| formula | symmetry | case | method | remark | result |
|---|---|---|---|---|---|
| Y3Cu7Zn2 | C2/m | Sc substituting for Y (16-fold site), 1 in 9 | DFT-PBEsol | - | near-Fermi-level density of states (DOS, window half-width ≈ 0.4 eV) 0.578 states/eV per atom |
| Ir9 Sc2 Zr1 | #123 | Vac_Sc[0], supercell of 24 atoms | HSEsol | - | near-Fermi-level density of states (DOS, window half-width ≈ 0.4 eV) 0.608 states/eV per atom |
| Ag7 Ba3 Pd2 | #12 | - | DFT (LDA) | - | near-Fermi-level density of states (DOS, window half-width ≈ 0.4 eV) 0.439 states/eV per atom |
| Ag2 Al1 Cu1 | #10 | C_i[0], supercell of 32 atoms | DFT-r2SCAN | - | near-Fermi-level density of states (DOS, window half-width ≈ 0.4 eV) 0.261 states/eV per atom |
| Co3 Ni3 Si4 | #25 | Au_Ni (next to 2 Co, 3 Ni and 6 Si), substitution level 1/12 | r²SCAN+rVV10 | - | near-Fermi-level density of states (DOS, window half-width ≈ 0.4 eV) 0.537 states/eV per atom; electron spin polarization in an energy window around E_F -20.70 %; net spin magnetic moment per cell 11.18 μB; largest on-site spin moment 1.433 μB |
| Ag1 Pd2 Se4 | #141 | Au_Ag, substitution level 1/4 | DFT-r2SCAN | - | near-Fermi-level density of states (DOS, window half-width ≈ 0.4 eV) 0.469 states/eV per atom |
| Ni1 P2 Si1 | #115 | Si_P[0], supercell of 32 atoms | HISS | - | near-Fermi-level density of states (DOS, window half-width ≈ 0.4 eV) 0.255 states/eV per atom |
| C5 Si2 Ti2 W1 | #160 | Si_W[0], supercell of 40 atoms | DFT-r2SCAN | doubtful: the average over energy may be far from the value at the Fermi level itself, and can even change the other way | near-Fermi-level density of states (DOS, window half-width ≈ 0.4 eV) 0.234 states/eV per atom |